First-principles data

Task: estimate the DFT (r2SCAN) result for a vacancy on the O sublattice paired with H at an interstitial site (V(O)–Hᵢ) in polar orthorhombic HfO₂ [Pca2₁, No. 29] (most stable configuration of each charge state) (remark: not checked against measurements).
Answer: relaxation volume for q = -3, E_F at the VBM 7.5 Å^3, Ω_rel for q = -3 with E_F at the conduction-band minimum 2.2 Å^3, gradient of formation energy against tensile biaxial strain, (001) plane, charge -3, p-type limit (E_F at VBM) -39 meV/% and linear coefficient of E_f(ε) for uniaxial stress in the [100] direction, ε > 0 in tension, charge state -3, ε_F at the VBM 61 meV/%

Task: estimate the DFT (r2SCAN) result for Cl on C's site next to interstitial H in 4H-SiC [P63mc] (in its lowest form at each charge) (remark: not checked against measurements).
Answer: relaxation volume ΔV_rel of the 0 charge state 15.2 Å^3, rate of change of formation energy with (001) in-plane biaxial tensile strain at charge 0 -411 meV/%, dE_f/dε for uniaxial stress ∥ [100] (ε > 0 in tension, q = 0, min. over orientations) -179 meV/% and strain sensitivity of the defect formation energy under [100] uniaxial tensile stress, signed maximum over orientations (q = 0) -135 meV/%